Simulation summary

Compound & Symmetry & System & Functional & Strain perpendicular to the (0001) plane [%] \\
\hline
SnPtS3Se & P3m1 & -0.8% biaxial strain in the (0001) plane & PBE+D3(BJ) & 0.855 \\
ordered W$_{0.25}$Mo$_{0.75}$SSe & P3m1, no. 156 & (0001) plane strained biaxially by -2% & r2SCAN+D3(BJ) & 0.834 \\